Calculated properties

With DFT-PBEsol, we obtain for As2Na6O12Rb3Sb (I222) a ΔE_mix vs. I-42m RbNa2SbO4 and I-42m RbNa2AsO4 of 3.154 meV/atom.